DFT results

r²SCAN+rVV10 run on TlInP2Se6 (#2) finished: net magnetization = 0.00 μB per atom
r²SCAN+U+rVV10 run on RbCo2O3 (#9) finished: net magnetization = 0.17 μB per atom
GGA-PBE run on RbLiF2 (#64) finished: net magnetization = 0.00 μB per atom
r²SCAN run on ScNb7O12 (R3) finished: net magnetization = 0.00 μB per atom
GGA-PBE run on Ca6LaCu3 (#186) finished: net magnetization = 0.00 μB per atom
r²SCAN run on Sc2W5Be4C9 (#166) finished: net magnetization = 0.00 μB per atom
r²SCAN run on HfMn2Au (#225) finished: net magnetization = 1.56 μB per atom
r²SCAN+rVV10 run on rubidium niobate (#160) finished: net magnetization = 0.00 μB per atom
r²SCAN run on Fe3Ni (P4/mbm) finished: net magnetization = 2.27 μB per atom
r²SCAN run on 4H-BaRhO3 (P63/mmc) finished: net magnetization = 0.20 μB per atom
GGA-PBE run on molybdenum dinitride (#194) finished: net magnetization = 0.00 μB per atom
r²SCAN run on Eu2InTaO6 (#14) (remark: the magnetic order is undecided) finished: net magnetization = 1.40 μB per atom
r²SCAN+U run on NiMnO3 (R3c) finished: net magnetization = 0.20 μB per atom; vs measured: NiMnO3 (ilmenite, R-3): saturation moment per atom 0.14 μB (approximate, per formula unit)
r²SCAN+rVV10 run on Cu2SeS3 (#148) finished: net magnetization = 0.00 μB per atom
r²SCAN run on PdCuPb (#63) finished: net magnetization = 0.00 μB per atom
r²SCAN+rVV10 run on Cs2AuF5 (#123) finished: net magnetization = 0.00 μB per atom
r²SCAN run on MoCoPd6 (P63/mmc) finished: net magnetization = 0.00 μB per atom
r²SCAN run on LiMg2AlF8 (#35) finished: net magnetization = 0.00 μB per atom
optB86b-vdW run on POI3 (C2) finished: net magnetization = 0.00 μB per atom
r²SCAN run on Cs3MoO3 (#148) finished: net magnetization = 0.00 μB per atom
r²SCAN run on B4CS4 (#82) finished: net magnetization = 0.00 μB per atom
GGA-PBE run on CsKSe (#129) finished: net magnetization = 0.00 μB per atom
r²SCAN run on LaAsOSe2 (#11) finished: net magnetization = 0.00 μB per atom
r²SCAN+rVV10 run on TlF3 (R-3c) finished: net magnetization = 0.00 μB per atom